Simulation summary

Crystal & Symmetry & Case & Method & Conduction-band effective mass [m_0] \\
\hline
Cd3 Mg3 Se1 Te5 & P3m1 & +3.6% biaxial (10-10) strain at constant perpendicular cell length & DFT-r2SCAN & 0.16 \\
cubic ZrO$_{2}$ & Fm-3m & external pressure of 2.5 GPa & DFT-PBEsol & 0.75 \\